Computed values

| Compound | Symmetry | Case | Functional | Result |
|---|---|---|---|---|
| BaZnOTe | P63mc | at 300 K | r2SCAN+rVV10 | lattice thermal conductivity (kL) 3.3 W m⁻¹ K⁻¹; isotopically pure lattice thermal conductivity 3.3 W m⁻¹ K⁻¹; phonon thermal conductivity for a grain size of 100 nm 2.3 W m⁻¹ K⁻¹; lattice contribution to the thermal diffusivity 2.2 mm²/s; constant-volume heat capacity 1.51 MJ/(m³ K); anharmonic phonon line width in % of frequency (heat-capacity-weighted average) 1.9 |
| BiScTe3 | R3m, #160 | 600 K | r2SCAN+rVV10 | lattice thermal conductivity (kL) 1.1 W m⁻¹ K⁻¹; isotopically pure lattice thermal conductivity 1.1 W m⁻¹ K⁻¹; phonon thermal conductivity for a grain size of 100 nm 0.86 W m⁻¹ K⁻¹; lattice contribution to the thermal diffusivity 0.89 mm²/s; constant-volume heat capacity 1.27 MJ/(m³ K); anharmonic phonon line width in % of frequency (heat-capacity-weighted average) 4.3 |
| Ba5SrTe6 | C2/m | at 300 K | r2SCAN+rVV10 | κL,a 6.1 W m⁻¹ K⁻¹; LTC along the b-axis 5.5 W m⁻¹ K⁻¹; κ_lat (c axis) 6.0 W m⁻¹ K⁻¹ |
| α-dicalcium pyrophosphate | - | 300 K | r²SCAN | lattice thermal conductivity (kL) 1.4 W m⁻¹ K⁻¹; isotopically pure lattice thermal conductivity 1.4 W m⁻¹ K⁻¹; phonon thermal conductivity for a grain size of 100 nm 1.3 W m⁻¹ K⁻¹; lattice contribution to the thermal diffusivity 0.63 mm²/s; constant-volume heat capacity 2.13 MJ/(m³ K); anharmonic phonon line width in % of frequency (heat-capacity-weighted average) 4.3 |
| Mn2SnS6 | C2/m, #12 | 300 K | r2SCAN+rVV10 | κL,a 5.2 W m⁻¹ K⁻¹; LTC along the b-axis 24 W m⁻¹ K⁻¹; κ_lat (c axis) 9.6 W m⁻¹ K⁻¹ |
| CuMg2V2O8 | P2_1/c, #14 | 300 K | r²SCAN | lattice thermal conductivity (kL) 6.2 W m⁻¹ K⁻¹; isotopically pure lattice thermal conductivity 6.2 W m⁻¹ K⁻¹; phonon thermal conductivity for a grain size of 100 nm 4.3 W m⁻¹ K⁻¹; lattice contribution to the thermal diffusivity 2.2 mm²/s; constant-volume heat capacity 2.75 MJ/(m³ K); anharmonic phonon line width in % of frequency (heat-capacity-weighted average) 1.6 |
| CaMnSnO4 | Imma, #74 | 600 K | r2SCAN+U | κL,a 4.5 W m⁻¹ K⁻¹; LTC along the b-axis 3.1 W m⁻¹ K⁻¹; κ_lat (c axis) 3.1 W m⁻¹ K⁻¹ |
| K2MgSnTe4 | I-42m | at 300 K | r2SCAN+rVV10 | κL,a 0.90 W m⁻¹ K⁻¹; LTC along the b-axis 0.90 W m⁻¹ K⁻¹; κ_lat (c axis) 2.0 W m⁻¹ K⁻¹ |
| CoIn2GeO6 | R3, #146 | 600 K | r2SCAN+U | κL,a 4.6 W m⁻¹ K⁻¹; LTC along the b-axis 4.6 W m⁻¹ K⁻¹; κ_lat (c axis) 4.4 W m⁻¹ K⁻¹ |
| ZrSn2O6 | P-31m, #162 | 300 K | r²SCAN | κL,a 18 W m⁻¹ K⁻¹; LTC along the b-axis 18 W m⁻¹ K⁻¹; κ_lat (c axis) 16 W m⁻¹ K⁻¹ |
| zinc cyanamide | I-42d, #122 | 300 K | r²SCAN | κL,a 6.0 W m⁻¹ K⁻¹; LTC along the b-axis 6.0 W m⁻¹ K⁻¹; κ_lat (c axis) 7.2 W m⁻¹ K⁻¹ |
| ordered BaSe0.75S0.25 | R-3m, #166 | 600 K | r2SCAN+rVV10 | lattice thermal conductivity (kL) 2.6 W m⁻¹ K⁻¹; isotopically pure lattice thermal conductivity 2.6 W m⁻¹ K⁻¹; phonon thermal conductivity for a grain size of 100 nm 2.0 W m⁻¹ K⁻¹; lattice contribution to the thermal diffusivity 2.3 mm²/s; constant-volume heat capacity 1.17 MJ/(m³ K); anharmonic phonon line width in % of frequency (heat-capacity-weighted average) 3.4 |